First-principles data

gaseous TiCp(OMe)3⁻, doublet, anion of: (cyclopentadienyl)trimethoxotitanium by ωB97X-D3(BJ) → minimum bond angle θ(O–Ti–O) 98 degrees, largest angle subtended at Ti by two O atoms 111 degrees